| Crystal | Case | Theory | Remark | d_F-N [Å] | Vertical distance above the highest heavy atom of the adsorbate-free surface [Å] |
|---|---|---|---|---|---|
| amorphous HfO₂ with 6.7 F atoms/nm² | F atom (bonded to N; one of 3 alike) of intact adsorbed NF3, adsorbed at an areal density of 0.84/nm² | r2SCAN+rVV10 | one small patch, and a learned potential made the glass; the surface is metastable, as it has a lower form; at best metastable, as a reacted form is lower | 1.37 | -0.2 |